Computed values

crystal, system, functional, remark, W 4f7/2 core-level binding energy relative to E_F (calibrated against one experimental peak) [eV], tungsten 4f7/2 core-electron binding energy shift (ΔCEBE) from the same level in the substrate [eV], "W 4f7/2 XPS shift due to initial-state effects, measured from the substrate's own peak [eV]", W 4f7/2 final-state shift vs. the substrate line [eV]
"p(2×1)-O/W(110) (0.5 ML, threefold hollow)", "surface W atom (bonded to 2 O and 10 W, and to S of the adsorbate; 1.1 Å below the adsorbate-free surface's top heavy atom) beside reacted EtSH (split into C2H5S (on W) and H (on W)), surface concentration Γ = 0.88 nm⁻²", r²SCAN ΔSCF on r²SCAN+rVV10 geometries, "its lab check passed, but had no case like this; other products may be lower", 31.88, 0.49, 0.58, -0.09